Computed values

Formula; Symmetry; System; Theory; Median ħω of optical transitions [eV]
InYZnGeN4; C2; -; mBJ; 7.094
AgAuF6; R-3; -; HLE17; 0.764
Cu2HfSe3; P21/m; -; B1WC; 4.563
MgRbBO3; P2_13; neutral oxygen vacancy, 24-atom cell; PBEsol; 10.27